First-principles data

Compound	System	Theory	Remark	E⊥ in the film (normal to the film plane, negative if opposing P) [MV/cm]
polar Pca2_1 Hf0.5Zr0.5O2(001) slab between the N faces of two TiN(111) electrodes shorted together	thickness 8 cation planes, ordered alloy, NaCl-type TiN strained to the film, abrupt single-domain model, cubic fluorite as the polarization reference, top interface with 1/2 additional O per outermost cation, polarization down (away from the top)	TASK on r²SCAN+rVV10 geometries	not checked against measurements; an electrode reconstructed	7.5